| formula | symmetry | theory | calculated smallest direct band-gap energy E_g,dir [eV] |
|---|---|---|---|
| Sr2Cr(BO3)2 | C2/m, no. 12 | r2SCAN+rVV10 | 2.52 |
| YPaO4 | I4_1/amd, no. 141 | HSE | 4.75 |